Formula; Space group; Functional; Remark; Result
Ag5Al2Zn2; P-1, No. 2; r²SCAN; -; elastic constant C15 0.1 GPa
IrMg3Zn2; P2/m, No. 10; r²SCAN; -; "elastic constant C11 166 GPa; elastic constant C13 10.3 GPa"
Ta2CrCo3; R-3m; r²SCAN; -; "elastic constant C44 89.2 GPa; elastic constant C14 21.1 GPa"
CSSeTa2; P3m1, No. 156; r2SCAN+rVV10; -; elastic constant C14 0.2 GPa
Co2PdSn4; R-3m, No. 166; r²SCAN; -; elastic constant C12 73.5 GPa
In5MgTe8; C2, No. 5; r2SCAN+rVV10; -; elastic constant C46 0.8 GPa
Ge4InLa2Pt3; P-4m2, No. 115; r²SCAN; -; elastic constant C44 23.6 GPa
Ba2O4Rh; I41/acd, No. 142; r²SCAN; -; elastic constant C66 54.1 GPa
CaPtZn11; C2/m, No. 12; r²SCAN; -; elastic constant C46 1.7 GPa
Pd3Pt7; C2/m, No. 12; r²SCAN; -; "elastic constant C25 0.3 GPa; elastic constant C35 -10.6 GPa"
Co3FeMgO8; C2/m, No. 12; r2SCAN+U; -; "elastic constant C15 -0.4 GPa; elastic constant C25 -4.4 GPa"
GaGe4Ni3Y2; P-4m2, No. 115; r²SCAN; -; elastic constant C44 24.5 GPa
CrGa2Te4; P-3m1, No. 164; r2SCAN+rVV10; -; elastic constant C44 8.4 GPa
CoGe4; I4/mmm, No. 139; r²SCAN; -; "elastic constant C12 69.0 GPa; elastic constant C13 43.6 GPa; elastic constant C66 42.0 GPa"
Ca2CoIr3; R-3m; r²SCAN; -; "elastic constant C44 53.5 GPa; elastic constant C14 16.1 GPa"
Cu4Sb3SnSr2; P-4m2, No. 115; r²SCAN; -; elastic constant C44 16.2 GPa
FeMnZr2; P4/mmm, No. 123; r²SCAN; -; elastic constant C44 32.6 GPa
AsCrP; C2/m, No. 12; r²SCAN; -; "elastic constant C15 3.7 GPa; elastic constant C25 27.7 GPa"
PtRh6Sn; C2/m, No. 12; r²SCAN; -; elastic constant C25 -3.9 GPa
Al2Cr3Mn; P4mm, No. 99; r²SCAN; -; "elastic constant C13 43.6 GPa; elastic constant C33 171 GPa"
FeRh3Ti8; P4/mmm, No. 123; r²SCAN; -; elastic constant C12 79.6 GPa
AgBaN; C2/m, No. 12; r2SCAN+rVV10; -; elastic constant C46 0.0 GPa
MnTa6W5; Immm, No. 71; r²SCAN; -; "elastic constant C12 140 GPa; elastic constant C13 160 GPa; elastic constant C23 124 GPa; elastic constant C33 300 GPa"
PdPt4Si3Sr2; P-4m2, No. 115; r²SCAN; -; elastic constant C44 13.4 GPa
Fe5IrSi2; P-4m2, No. 115; r²SCAN; -; elastic constant C66 20.2 GPa
Co7Ga16Ti6; I4/mmm, No. 139; r²SCAN; -; "elastic constant C12 47.7 GPa; elastic constant C13 99.8 GPa"
Cu2NiZr3; Cmmm, No. 65; r²SCAN; -; elastic constant C66 30.1 GPa
BaPt2Sn2; P21/m, No. 11; r²SCAN; -; "elastic constant C12 55.1 GPa; elastic constant C22 145 GPa"
F6O2Rh; P-1, No. 2; r2SCAN+rVV10; -; "elastic constant C14 0.3 GPa; elastic constant C15 0.0 GPa"
La2AuZnSi2; P-6m2; r²SCAN; -; "elastic constant C11 165 GPa; elastic constant C12 56.4 GPa; elastic constant C13 58.7 GPa; elastic constant C33 111 GPa; elastic constant C44 49.3 GPa"
Zr3Fe2Cu; P4/mmm; r²SCAN; -; "elastic constant C44 22.1 GPa; elastic constant C66 36.7 GPa"
BNiO3; R-3c, No. 167; r2SCAN+U; elastically unstable; "elastic constant C11 236 GPa; elastic constant C12 241 GPa; elastic constant C44 25.2 GPa; elastic constant C14 -54.5 GPa"